{"compound": "Si1 Te2", "space_group": "#122", "system": "(2 1 3) face", "method": "r2SCAN+rVV10", "remark": "may be polar", "γ_surf [J m⁻²]": 0.56}
{"compound": "D023 MnPd3", "space_group": "I4/mmm", "system": "(114) surface", "method": "r2SCAN meta-GGA", "vacuum work function [eV]": 4.76}
{"compound": "N1 O1 P1", "space_group": "#24", "method": "HSE06 hybrid DFT", "average volume per atom [A^3/atom]": 12.7}
{"compound": "Ruddlesden–Popper Ba₃Sn₂O₇", "method": "Boltzmann equation in r2SCAN", "relative coherence contribution to the lattice thermal conductivity at 300 K (BTE, r2SCAN) [%]": 5.46, "ratio of κL in the most conductive direction to that in the least conductive at 300 K (Boltzmann transport, r²SCAN)": 1.88, "minimum over directions of the r2SCAN lattice thermal conductivity (LTC) at 300 K [W m⁻¹ K⁻¹]": 3.32, "mean ratio of phonon line width to phonon frequency at 300 K (DFT-BTE, r2SCAN) [%]": 2.35, "average lattice thermal conductivity at 300 K from the Boltzmann transport equation with r2SCAN [W m⁻¹ K⁻¹]": 5.28}